beta-gallium(II) selenide (P6₃/mmc, No. 194), under biaxial strain of -2.25% in the (0001) plane, other dimensions fixed
functional: PBE+D3(BJ)
energy relative to the unstrained cell: 10.36 meV/atom
mean in-plane stress, positive in tension: -2.928 GPa

rhombohedral InAsNi₂O₆ (R3, No. 146), in the unit cell of InSbNi₂O₆
functional: HSEsol
computed band gap: 2.24 eV

monoclinic Ni₅EuCa₄ (P2₁/m, No. 11)
functional: PBE+U
volume: 22.3 Å³/atom

monoclinic Al₄Ni₂NbTa (Cm, No. 8), 7.5 GPa
functional: RPBE
density of states within about 0.2 eV of the Fermi level: 0.778 states/eV per atom

monoclinic Sn₃GeO₈ (C2/m, No. 12), under uniaxial strain of -0.8% in the [010] direction
functional: PET-OMat-S (machine-learned potential)
volume: 11.8 Å³/atom

TiW2Si2C5 (R3m)
functional: DFT-PBE
density of states within about 0.2 eV of the Fermi level: 0.421 states/eV per atom

CuAu-ordered InGaSb₂
functional: DFT-PBEsol
volume: 31.5 Å³/atom

trigonal Ni₂PCl (P3m1, No. 156)
functional: PET-OMat-S (machine-learned potential)
volume: 15.9 Å³/atom